Rh₃Zn in P6₃/mmc, neutral Zn vacancy (V_{Zn}), Rh-rich case, periodic cell with 24 atoms by hybrid DFT (HSE06) (remark: doubtful: it includes the strain energy of another functional's geometry) → formation energy 2.2 eV
HfZrSn2Se8 in P3m1 by r²SCAN+D3(BJ) → calculated widest gap near the Fermi level 0.713 eV, calculated gap between filled and empty levels 0.713 eV
(010)-oriented PdNi₃ surface in C2/m, 3.9 Å thick film by hybrid DFT (HSE06) (remark: doubtful: the cells may be in different spin or electronic states, so their differences needn't come from the stated change) → work function 4.4 eV
(110)-oriented Au₄Ag₄Sn surface in I4/mmm, 12.6 Å thick film by HSE12s (remark: doubtful) → density of states within about 0.2 eV of the Fermi level 0.220 states/eV per atom
TlF3 in Pnma, (100) surface, 8.8 Å film by DFT (PBEsol) → calculated smallest direct gap 1.261 eV
(100)-oriented Ta₄WC₅ surface in C2/m, 4.5 Å thick film by DFT (r2SCAN) → mean distance to the nearest neighbour 2.055 Å, distance between the film's outermost nuclei 3.351 Å, shortest distance between two atoms 2.015 Å
(112̄0)-oriented Ir₂CoPt surface in R3m, 4.0 Å thick film by DFT (PBEsol) → mean distance to the nearest neighbour 2.490 Å, distance between the film's outermost nuclei 2.654 Å, shortest distance between two atoms 2.283 Å
(112̄0)-oriented AuAg surface in P6̄m2, 4.3 Å thick film by DFT (PBEsol) → work function 5.0 eV
TiGeO4 in C2/m, (100) surface, 14.0 Å film by TASK → ionization potential 6.3 eV
Cd₅HgS₂Se₄ in P3, substitutional Sb impurity at the S site (Sb_{S}) (next to 3 Cd and 1 Hg), 16.7% Sb doping by optB86b-vdW (remark: doubtful: the moment doesn't fit the electron count, so bands are partly filled on this k-mesh) → calculated gap between filled and empty levels 0.000 eV
In₂Si₂O₇ (indium disilicate) in Fd3̄m, substitutional Co impurity at the In site (Co_{In}), site fraction 1/8 by DFT (r2SCAN) → net spin moment of the cell 4 μB, largest spin moment on one atom 2.935 μB
(112̄0)-oriented ScCo₂ZnGe₂ surface in P3̄m1, 7.9 Å thick film by r²SCAN-L → calculated band gap 0.0 eV
(101̄0)-oriented HfIrIn surface in P6̄2m, 22.1 Å thick film by hybrid DFT (HSE06) → calculated band gap 0.0 eV
HgZn₅Se₃Te₃ in P3m1, neutral Se-on-Zn antisite defect (Se_{Zn}) (site 3 of 5), 36 atoms per supercell by hybrid DFT (HSE06) → mean outward shift of the defect site's first shell of neighbours 0.195 Å, largest shift of a host atom 0.284 Å
ordered Hf₀.₂₅Zr₀.₅Ti₀.₂₅N in C2/m by DFT (PBEsol) → volume 11 Å³ per atom
ordered Mg₀.₅Zn₀.₅Se in Pmc2₁ by HSEsol → calculated band gap 2.8 eV